Compound & Symmetry & Method & CBM spin splitting (r2SCAN) [meV] & r²SCAN linear spin-splitting constant α_CBM [eV Å] & Rashba character of the spin texture around the conduction band minimum in r²SCAN [%] & Fraction of the CBM spin texture along a single axis (r2SCAN) [%] & Overall proportion of CBM spin polarization along one axis from r2SCAN [%] & ΔE_valley (VBM, r2SCAN) [meV] \\
\hline
Li6Cd2ZnSi3Se12 & Pmn21 & r²SCAN with spin-orbit coupling & 0.000 & 0.10 & 61 & 99 & 99 & 0.000 \\